Calculated properties

Cs2MgGeCl6 (Fm-3m), on the lattice of Cs2CdGeCl6 / vdW-DF3-opt2 / calculated lowest direct band-gap energy E_dir: 3.424 eV
RuPSe (P21/c), at 12 GPa / N12-SX / calculated lowest direct band-gap energy E_dir: 1.694 eV